DFT results

PET-OMat-S (machine-learned potential) predicts that CaY2Ag6 in P6/mmm has a GH of 16.94 GPa, a Hill Young's modulus EH of 46.18 GPa, an elastic modulus C11 of 101.2 GPa, an elastic modulus C12 of 74.29 GPa, an elastic modulus C13 of 30.41 GPa and an elastic modulus C33 of 66.34 GPa. r2SCAN gives LaMn2GeSi in I4mm (remark: doubtful) a GH of 60.41 GPa, a Hill Young's modulus EH of 140.8 GPa, an elastic modulus C11 of 153.5 GPa, an elastic modulus C12 of 38.57 GPa, an elastic modulus C13 of 40.28 GPa and an elastic modulus C33 of 98.12 GPa. MACE-MPA-0 (machine-learned potential) predicts that AuCoS2 in P2/c has a GH of 32.51 GPa, a Hill Young's modulus EH of 87.63 GPa, a Poisson's ratio (Hill) of 0.348, a speed of sound (longitudinal, polycrystalline) of 4.206 km/s, an aggregate shear-wave velocity VS of 2.032 km/s and a θD from the mean sound velocity of 265.1 K. r2SCAN gives Bi3GaO6 in P21/c a GH of 52.78 GPa, a Hill Young's modulus EH of 140.6 GPa, a Poisson's ratio (Hill) of 0.332, a speed of sound (longitudinal, polycrystalline) of 4.707 km/s and an aggregate shear-wave velocity VS of 2.358 km/s. MACE-MPA-0+D3(BJ) (machine-learned potential) gives ordered In0.4Ga0.4Al0.2P0.8Sb0.2 in Pm a GH of 29.73 GPa, a Hill Young's modulus EH of 78.65 GPa, a highest phonon frequency at q = 0 for the cell used in the calculation of 426.5 cm-1, a formation energy referenced to the R3m phases of In4AlP4Sb and Ga4AlP4Sb of 10.16 meV atom⁻¹, a Poisson's ratio (Hill) of 0.323 and a Vickers hardness HV from an empirical formula of 4.489 GPa. PBEsol predicts that RuInO4 in P2/c (remark: not the ground state; doubtful) has a GH of 64.99 GPa, a Hill Young's modulus EH of 173.2 GPa, a Poisson's ratio (Hill) of 0.333, a speed of sound (longitudinal, polycrystalline) of 6.231 km/s, an aggregate shear-wave velocity VS of 3.119 km/s and a θD from the mean sound velocity of 460.2 K. SevenNet-0 (machine-learned potential) gives BaPdGa in P213 a GH of 6.35 GPa, a Hill Young's modulus EH of 18.18 GPa, an elastic modulus C11 of 48.80 GPa, an elastic modulus C12 of 42.55 GPa, an elastic modulus C44 of 10.16 GPa and a Poisson's ratio (Hill) of 0.432. r2SCAN predicts that ordered Cs0.5Rb0.5AuO in Immm has a GH of 11.12 GPa, a Hill Young's modulus EH of 29.47 GPa, a formation energy referenced to the I4/mmm phases of RbAuO and CsAuO of 6.690 meV atom⁻¹, a Poisson's ratio (Hill) of 0.325, a speed of sound (longitudinal, polycrystalline) of 2.484 km/s and an aggregate shear-wave velocity VS of 1.264 km/s. MACE-MPA-0 (machine-learned potential) predicts that ordered In0.6Ga0.4As in C2 has a GH of 24.12 GPa, a Hill Young's modulus EH of 63.15 GPa, a Poisson's ratio (Hill) of 0.309, a Vickers hardness HV from an empirical formula of 3.642 GPa, a speed of sound (longitudinal, polycrystalline) of 4.089 km/s and an aggregate shear-wave velocity VS of 2.149 km/s. PBEsol predicts that AgSi2As3 in Cc has a GH of 31.55 GPa, a Hill Young's modulus EH of 82.56 GPa, a highest phonon frequency at q = 0 for the cell used in the calculation of 404.0 cm-1, a Poisson's ratio (Hill) of 0.308, a speed of sound (longitudinal, polycrystalline) of 4.825 km/s and an aggregate shear-wave velocity VS of 2.540 km/s. PET-OMAD-S (machine-learned potential) gives Cu7PtAu in Imm2 a GH of 49.87 GPa, a Hill Young's modulus EH of 136.0 GPa, a highest phonon frequency at q = 0 for the cell used in the calculation of 239.8 cm-1, a formation energy referenced to the Immm phases of Pt8Au and Cu8Au of -63.89 meV atom⁻¹, a Poisson's ratio (Hill) of 0.363 and a speed of sound (longitudinal, polycrystalline) of 4.332 km/s. MACE-MPA-0 (machine-learned potential) gives Mg3CdSc6Ag2 in I4mm a GH of 30.15 GPa, a Hill Young's modulus EH of 76.97 GPa, a highest phonon frequency at q = 0 for the cell used in the calculation of 244.7 cm-1, a formation energy referenced to the P4/mmm phases of Mg2Sc3Ag and Cd2Sc3Ag of -1.801 meV atom⁻¹, a Poisson's ratio (Hill) of 0.277 and a speed of sound (longitudinal, polycrystalline) of 4.808 km/s. HSE06 gives ordered Mg0.125Zn0.875Se0.125Te0.875 in Pmm2 a GH of 23.03 GPa, a Hill Young's modulus EH of 59.47 GPa, a formation energy referenced to the Pmm2 phases of Mg8SeTe7 and Zn8SeTe7 of -7.878 meV atom⁻¹, a Poisson's ratio (Hill) of 0.291, a speed of sound (longitudinal, polycrystalline) of 3.861 km/s and an aggregate shear-wave velocity VS of 2.095 km/s. SevenNet-0 (machine-learned potential) predicts that ordered Ba0.5Sr0.5Nb2O6 in P2/m has a GH of 46.07 GPa, a Hill Young's modulus EH of 119.8 GPa, a highest phonon frequency at q = 0 for the cell used in the calculation of 831.2 cm-1, a Poisson's ratio (Hill) of 0.300, a speed of sound (longitudinal, polycrystalline) of 5.627 km/s and an aggregate shear-wave velocity VS of 3.005 km/s. MACE-MPA-0 (machine-learned potential) predicts that FeAg4Pd2Cu2 in Cm has a GH of 37.97 GPa, a Hill Young's modulus EH of 102.2 GPa, a highest phonon frequency at q = 0 for the cell used in the calculation of 203.9 cm-1, a formation energy referenced to the Fmmm phases of FePd6Cu2 and FeAg6Cu2 of -28.19 meV atom⁻¹, a Poisson's ratio (Hill) of 0.345 and a speed of sound (longitudinal, polycrystalline) of 4.046 km/s. PET-OMat-S (machine-learned potential) gives Sc3HfC2Sb2 in P3m1 a GH of 64.81 GPa, a Hill Young's modulus EH of 161.7 GPa, an elastic modulus C11 of 193.0 GPa, an elastic modulus C12 of 69.24 GPa, an elastic modulus C13 of 56.68 GPa and an elastic modulus C33 of 208.7 GPa. PBEsol gives Ag4SbSe4 in C2/m a GH of 13.09 GPa, a Hill Young's modulus EH of 35.37 GPa, a Poisson's ratio (Hill) of 0.351, a speed of sound (longitudinal, polycrystalline) of 2.865 km/s, an aggregate shear-wave velocity VS of 1.372 km/s and a θD from the mean sound velocity of 161.4 K. EAM (force field) predicts that Zr2AuAg in I4/mmm has a GH of 26.11 GPa, a Hill Young's modulus EH of 73.22 GPa, an elastic modulus C11 of 143.4 GPa, an elastic modulus C12 of 122.6 GPa, an elastic modulus C13 of 115.2 GPa and an elastic modulus C33 of 133.5 GPa. MACE-MPA-0 (machine-learned potential) predicts that Nb5Pt in Cmmm has a GH of 57.52 GPa, a Hill Young's modulus EH of 157.6 GPa, a Poisson's ratio (Hill) of 0.370, a speed of sound (longitudinal, polycrystalline) of 5.197 km/s, an aggregate shear-wave velocity VS of 2.361 km/s and a θD from the mean sound velocity of 304.1 K. PET-OMat-S (machine-learned potential) predicts that Ni6Au2Sn7Pb5 in Pm has a GH of 25.82 GPa, a Hill Young's modulus EH of 69.13 GPa, a highest phonon frequency at q = 0 for the cell used in the calculation of 176.9 cm-1, a formation energy referenced to the R-3m phases of Ni3AuSn6 and Ni3AuPb6 of 17.25 meV atom⁻¹, a Poisson's ratio (Hill) of 0.339 and a speed of sound (longitudinal, polycrystalline) of 3.253 km/s. rVV10 predicts that ordered W0.5Mo0.5S0.75Te1.25 in P3m1 has a GH of 29.28 GPa, a Hill Young's modulus EH of 72.31 GPa, an elastic modulus C11 of 137.6 GPa, an elastic modulus C12 of 32.50 GPa and an elastic modulus C13 of 15.09 GPa. PET-OMat-S (machine-learned potential) predicts that Ti3MnO8 in Cm has a GH of 63.59 GPa, a Hill Young's modulus EH of 169.5 GPa, a highest phonon frequency at q = 0 for the cell used in the calculation of 833.2 cm-1, a Poisson's ratio (Hill) of 0.333, a speed of sound (longitudinal, polycrystalline) of 8.209 km/s and an aggregate shear-wave velocity VS of 4.109 km/s. PET-OMAD-S (machine-learned potential) gives La2WMoC3 in Cm a GH of 59.98 GPa, a Hill Young's modulus EH of 155.4 GPa, a Poisson's ratio (Hill) of 0.296, a speed of sound (longitudinal, polycrystalline) of 4.880 km/s, an aggregate shear-wave velocity VS of 2.628 km/s and a θD from the mean sound velocity of 345.1 K. PBEsol predicts that BaIrAlO6 in P312 has a GH of 36.62 GPa, a Hill Young's modulus EH of 97.42 GPa, an elastic modulus C11 of 189.2 GPa, an elastic modulus C12 of 91.70 GPa, an elastic modulus C13 of 57.64 GPa and an elastic modulus C33 of 112.7 GPa. MACE-MPA-0 (machine-learned potential) gives Sc2Cu2Zn in P4/mbm a GH of 27.22 GPa, a Hill Young's modulus EH of 72.41 GPa, an elastic modulus C11 of 106.1 GPa, an elastic modulus C12 of 52.66 GPa, an elastic modulus C13 of 61.24 GPa and an elastic modulus C33 of 80.70 GPa. SevenNet-0 (machine-learned potential) predicts that MnAg3S4 in I-42m has a GH of 9.82 GPa, a Hill Young's modulus EH of 27.99 GPa, an elastic modulus C11 of 67.64 GPa, an elastic modulus C12 of 60.54 GPa, an elastic modulus C13 of 58.01 GPa and an elastic modulus C33 of 73.74 GPa. PET-MAD-S 1.6 (machine-learned potential) predicts that Ca2Mg3ZnIn in P-1 has a GH of 19.13 GPa, a Hill Young's modulus EH of 48.34 GPa, a highest phonon frequency at q = 0 for the cell used in the calculation of 270.6 cm-1, a formation energy referenced to the C2/m phases of Ca2Mg3Zn2 and Ca2Mg3In2 of 9.879 meV atom⁻¹, a Poisson's ratio (Hill) of 0.263 and a speed of sound (longitudinal, polycrystalline) of 4.403 km/s. PET-OMat-S (machine-learned potential) gives Cd2Zn2Hg2S5Te in P1 a GH of 19.76 GPa, a Hill Young's modulus EH of 52.59 GPa, a highest phonon frequency at q = 0 for the cell used in the calculation of 288.5 cm-1, a formation energy referenced to the P3 phases of Cd2Zn4S5Te and Cd2Hg4S5Te of 4.295 meV atom⁻¹, a Poisson's ratio (Hill) of 0.331 and a speed of sound (longitudinal, polycrystalline) of 3.728 km/s. HSE06 predicts that Zn5CdS5Se in P2 has a GH of 30.16 GPa, a Hill Young's modulus EH of 79.06 GPa, a formation energy referenced to the C222 phases of Zn6S5Se and Cd6S5Se of 8.665 meV atom⁻¹, a Poisson's ratio (Hill) of 0.311, a speed of sound (longitudinal, polycrystalline) of 4.995 km/s and an aggregate shear-wave velocity VS of 2.617 km/s. PET-OMat-S (machine-learned potential) predicts that RuCo4Si5 in Cmmm has a GH of 50.22 GPa, a Hill Young's modulus EH of 139.3 GPa, a highest phonon frequency at q = 0 for the cell used in the calculation of 373.5 cm-1, a Poisson's ratio (Hill) of 0.387, a speed of sound (longitudinal, polycrystalline) of 6.209 km/s and an aggregate shear-wave velocity VS of 2.670 km/s. PET-OMAD-S (machine-learned potential) gives TiCu3Al2 in P63/mmc a GH of 50.30 GPa, a Hill Young's modulus EH of 133.0 GPa, an elastic modulus C11 of 217.6 GPa, an elastic modulus C12 of 116.1 GPa, an elastic modulus C13 of 65.61 GPa and an elastic modulus C33 of 200.9 GPa. PBEsol gives TiRhP in F-43m a GH of 64.74 GPa, a Hill Young's modulus EH of 174.3 GPa, an elastic modulus C11 of 244.2 GPa, an elastic modulus C12 of 161.2 GPa, an elastic modulus C44 of 87.27 GPa and a Poisson's ratio (Hill) of 0.346.